Task: estimate the r2SCAN result for the asymmetric 33.6° grain boundary (-2 -13 5)/(-3 -3 2) (Σ33) in fcc Rh (remark: not checked against measurements).
Answer: grain-boundary energy γGB 1.64 J m⁻²

Task: estimate the DD-PBE0 result for N on O's site in amorphous InGaZnO4 of low density (5.53 g/cm³) (at an O site originally bonded to Ga at 1.85 Å, Zn at 1.87 Å, Zn at 1.97 Å) (remark: a learned potential made the glass; not checked against measurements, and a related check on crystals missed; one site in one model).
Answer: trap depth Ec − Et (-/+) 0.90 eV and trap level Et − Ev (-/+) 2.82 eV

Q: What does LC-ωPBE-D3(BJ)/SMD//B3LYP-D4 with no outer waters give for the aqueous conversion of [Zr(NO3)(OH)3(H2O)2] (distorted octahedral, singlet, ligand bound by 1 O) to [Zr(NO3)(OH)3(H2O)] (octahedral, singlet, ligand bound by 2 O) (balanced by liquid water; ligand, in any protonation state: nitrate) (remark: not checked against measurements)?
A: The standard Gibbs energy difference (products − reactants) at 25 °C is -1.3 kJ mol⁻¹.

Task: estimate the ωB97M-V without VV10//ωB97X-D3(BJ) result for gaseous ReF2 (name: rhenium difluoride) (remark: not checked against measurements).
Answer: electronic contribution to the mean static polarizability 5.77 Å^3